We ran HSE06 on the (001) surface of vanadium molybdenum germanide V2MoGe6 (C222) (19.7 Å film) and found that its total magnetic moment per atom is 0.4 Bohr magnetons per atom. When Ni2PtPdFe2Co2 (P2/m) is calculated with HSE06, the total magnetic moment per atom is 1.6 Bohr magnetons per atom. When TbH2O2Cl (P2_1/m) is calculated with HSE06 (remark: not the ground state), the total magnetic moment per atom is 1.0 Bohr magnetons per atom. When Zr3CoAl3Sn2 intermetallic (P-62m) is calculated with HSE06, the total magnetic moment per atom is 0.2 Bohr magnetons per atom. We ran PBEsol on the (11-20) surface of lanthanum iridium cobalt oxide LaIrCoO6 (P312) (10.1 Å film) and found that its total magnetic moment per atom is 0.2 Bohr magnetons per atom. We ran HISS on an atomically thin sheet of magnesium manganese chloride MgMn2Cl6 (C2/m) (2 layers) (remark: not the ground state) and found that its total magnetic moment per atom is 1.1 Bohr magnetons per atom. We ran r²SCAN on Pt3VS4Se4 (Pm) and found that its total magnetic moment per atom is 0.1 Bohr magnetons per atom. When the (110) surface of Fe5PtPd3Ni intermetallic (P4mm) (5.6 Å film) is calculated with HSE03, the total magnetic moment per atom is 1.9 Bohr magnetons per atom. When the (110) surface of FeNi5 intermetallic (P4/mmm) (3.5 Å film) is calculated with r²SCAN+rVV10, the total magnetic moment per atom is 1.2 Bohr magnetons per atom. When the (010) surface of iron niobium oxide FeNb2O6 (C2/m) (7.5 Å film) is calculated with HSEsol, the total magnetic moment per atom is 0.4 Bohr magnetons per atom. We ran PBEsol on the (010) surface of Ru3Pt2Ni (Cm) (8.1 Å film) and found that its total magnetic moment per atom is 0.1 Bohr magnetons per atom. When the (001) surface of Co2Pd3Ni4 (C2/m) (22.0 Å film) is calculated with r²SCAN, the total magnetic moment per atom is 0.9 Bohr magnetons per atom. We ran PBEsol+SOC on CoPtCu intermetallic (I4mm) and found that its total magnetic moment per atom is 0.7 Bohr magnetons per atom. We ran PBEsol on the (11-20) surface of MnFe2Co intermetallic (P-6m2) (7.3 Å film) (remark: doubtful) and found that its total magnetic moment per atom is 1.1 Bohr magnetons per atom. We ran HISS on the (10-10) surface of EuCdSn intermetallic (P6_3mc) (12.7 Å film) and found that its total magnetic moment per atom is 2.4 Bohr magnetons per atom. We ran HSE06 on the (100) surface of yttrium iron silicide YFe4Si2 (P4_2/mnm) (7.0 Å film) and found that its total magnetic moment per atom is 1.4 Bohr magnetons per atom. When FeSrO2Cl (C2/m) is calculated with HSE12s (remark: not the ground state), the total magnetic moment per atom is 1.0 Bohr magnetons per atom. We ran r²SCAN on the potassium silver rhenium chloride KAgReCl6 (P312) and found that its total magnetic moment per atom is 0.3 Bohr magnetons per atom. When a (10-10)-cut slab of iron germanide Fe2Ge (about 11 Å thick, with Co for the outermost Fe) is calculated with PBEsol, the total magnetic moment per atom is 1.3 Bohr magnetons per atom. We ran r²SCAN on the (100) surface of Pt4Ni3Ga intermetallic (I4/mmm) (5.8 Å film) and found that its total magnetic moment per atom is 0.5 Bohr magnetons per atom. We ran HSE06+D3(BJ) on Pt2VS3Se3 (Cm) and found that its total magnetic moment per atom is 0.1 Bohr magnetons per atom. We ran PBEsol on NaCl-type NpAs and found that its total magnetic moment per atom is 1.9 Bohr magnetons per atom. When the (010) surface of MnBSi (P21/m) (4.3 Å film) is calculated with PBEsol, the total magnetic moment per atom is 0.4 Bohr magnetons per atom. We ran PBEsol on FeCo5 (P-3m1) and found that its total magnetic moment per atom is 1.8 Bohr magnetons per atom.